Calculated properties

CdHgTe2 (P3m1), +1% uniaxial strain along [11-20] | DFT-PBE | elastic strain energy: 0.348 meV per atom | uniaxial normal stress (compression negative): 0.315 GPa
tetragonal CsAuI3 (I4/mmm), (100) plane strained biaxially by +1.2% | DFT-PBE | elastic strain energy: 0.490 meV per atom | mean in-plane stress σ∥ (positive = tensile): 0.151 GPa
Hg2ZnTe3 (Imm2), +1% uniaxial strain parallel to [010] | DFT-PBE | elastic strain energy: 0.432 meV per atom | uniaxial normal stress (compression negative): 0.425 GPa
Sc5AlN6 (C2/m), (001) plane strained biaxially by +2% | SevenNet-l3i5 (machine-learned potential) | elastic strain energy: 11.96 meV per atom | mean in-plane stress σ∥ (positive = tensile): 8.416 GPa
L12 Pt3Al, +1.6% (001) biaxial strain, out-of-plane dimension fixed | DFT-r2SCAN (remark: doubtful) | elastic strain energy: 12.49 meV per atom
ordered Hf0.25Ti0.75N (Cmmm), (001) plane strained biaxially by +2% | PET-OMAD-S (machine-learned potential) | elastic strain energy: 11.85 meV per atom | mean in-plane stress σ∥ (positive = tensile): 9.531 GPa
ordered SrHf0.5Ti0.5O3 (P4mm), +4.5% (001) biaxial strain, out-of-plane dimension fixed | DFT-PBEsol | elastic strain energy: 58.26 meV per atom | mean in-plane stress σ∥ (positive = tensile): 14.43 GPa
chalcopyrite ZnGeAs2, (110) plane strained biaxially by -0.5% | PET-MAD-S 1.6 (machine-learned potential) | elastic strain energy: 0.482 meV per atom | mean in-plane stress σ∥ (positive = tensile): -0.696 GPa
In2SeS (R3m), +1.5% biaxial strain in the (0001) plane, other dimensions held | PET-OMAD-S+D3(BJ) (machine-learned potential) | elastic strain energy: 3.798 meV per atom | mean in-plane stress σ∥ (positive = tensile): 1.508 GPa
MgCd3Zn4O8 (P3m1), +0.5% uniaxial strain along [0001] | DFT-PBE | elastic strain energy: 0.130 meV per atom | uniaxial normal stress (compression negative): 0.644 GPa
MnSe2 (Pa-3), (001) plane strained biaxially by +3% | MACE-MPA-0 (machine-learned potential) (remark: not the ground state) | elastic strain energy: 12.21 meV per atom | mean in-plane stress σ∥ (positive = tensile): 3.115 GPa
GeSiN2O (P21), (100) plane strained biaxially by +2.25% | HSEsol (remark: doubtful: it includes the strain energy of another functional's geometry) | elastic strain energy: 19.81 meV per atom
ScIn3N4 (Pm-3m), -2.4% uniaxial strain along [111] | DFT-PBE | elastic strain energy: 6.889 meV per atom | uniaxial normal stress (compression negative): -7.042 GPa
ordered NiGe0.125Si0.875 (Pm), (100) plane strained biaxially by -1.5% | SevenNet-0 (machine-learned potential) | elastic strain energy: 1.945 meV per atom | mean in-plane stress σ∥ (positive = tensile): -1.657 GPa
ScGaAl2O6 (R3), +3.6% (10-10) biaxial strain, out-of-plane dimension fixed | CHGNet 0.3.0 (machine-learned potential) | elastic strain energy: 27.67 meV per atom | mean in-plane stress σ∥ (positive = tensile): 11.47 GPa
ordered Hf0.5Ti0.5Se2, atomically thin sheet, isotropic in-plane strain of +2.25% | DFT-PBE | elastic strain energy: 7.789 meV per atom | average in-plane stress σ2D (+ tensile, − compressive): 1.557 N/m
LiNbO3-type ZnGeO3 (R3c), (0001) plane strained biaxially by -2% | PET-MAD-S 1.6 (machine-learned potential) | elastic strain energy: 12.38 meV per atom | mean in-plane stress σ∥ (positive = tensile): -10.72 GPa
TaW2Mo2 (C2/m), (001) plane strained biaxially by -0.8% | EAM (force field) | elastic strain energy: 2.984 meV per atom | mean in-plane stress σ∥ (positive = tensile): -3.718 GPa
ordered TiTe1.5S0.5, atomically thin sheet, isotropic in-plane strain of +3% | DFT-PBEsol | elastic strain energy: 11.58 meV per atom | average in-plane stress σ2D (+ tensile, − compressive): 1.735 N/m
AlPO4 (P21), (010) plane strained biaxially by +1.5% | DFT (LDA) | elastic strain energy: 1.021 meV per atom | mean in-plane stress σ∥ (positive = tensile): 0.732 GPa
Sc2In3AlN6 (Amm2), -1.5% uniaxial strain parallel to [010] | PET-MAD-S 1.6 (machine-learned potential) | elastic strain energy: 1.996 meV per atom | uniaxial normal stress (compression negative): -3.873 GPa
ordered Cd1.5Zn1.5CTe (Cmm2), +3.6% (001) biaxial strain, out-of-plane dimension fixed | PET-OMAD-S (machine-learned potential) | elastic strain energy: 23.67 meV per atom | mean in-plane stress σ∥ (positive = tensile): 4.662 GPa
Cs2GeI6 (Fm-3m), -1.2% uniaxial strain along [110] | SevenNet-0 (machine-learned potential) | elastic strain energy: 0.146 meV per atom | uniaxial normal stress (compression negative): -0.087 GPa
HfZr2N3 (P2/m), (001) plane strained biaxially by -1.5% | SevenNet-0 (machine-learned potential) | elastic strain energy: 5.764 meV per atom | mean in-plane stress σ∥ (positive = tensile): -5.154 GPa
Mg2AsBr (R-3m), (10-10) plane strained biaxially by +0.5% | DFT (LDA) (remark: doubtful) | elastic strain energy: 0.407 meV per atom | mean in-plane stress σ∥ (positive = tensile): 0.523 GPa
Ag5NiSn2 (Pmm2), +2.4% uniaxial strain parallel to [001] | RPBE (remark: doubtful) | elastic strain energy: 1.949 meV per atom
Ti3TaNb4Ru8 (P4mm), (100) plane strained biaxially by -0.5% | PET-OMat-S (machine-learned potential) | elastic strain energy: 0.871 meV per atom | mean in-plane stress σ∥ (positive = tensile): -1.750 GPa
PdPtSbBi (P3m1), +5.4% shear, axes [11-20] and [0001] | MACE-MPA-0 (machine-learned potential) | elastic strain energy: 5.105 meV per atom | τ_shear: 1.345 GPa
ZrPtS4 (P2/m), (100) plane strained biaxially by -2% | PET-MAD-S 1.6+D3(BJ) (machine-learned potential) | elastic strain energy: 7.058 meV per atom | mean in-plane stress σ∥ (positive = tensile): -2.812 GPa
Al3PAs2 (P3m1), +2.4% biaxial strain in the (0001) plane, other dimensions held | PBE+D3(BJ) | elastic strain energy: 14.35 meV per atom | mean in-plane stress σ∥ (positive = tensile): 4.173 GPa
In3GaO6 (R3), +3% shear strain between [11-20] and [0001] | DFT-PBE | elastic strain energy: 2.024 meV per atom | τ_shear: 1.739 GPa
YScN2 (C2/m), (001) plane strained biaxially by +2% | DFT-PBEsol | elastic strain energy: 12.23 meV per atom | mean in-plane stress σ∥ (positive = tensile): 7.522 GPa